Calculated properties

According to PBE+D3(BJ), Al4TeSeS2 [R3m] has a hole mass (harmonic mean over directions) of 0.303 m_e.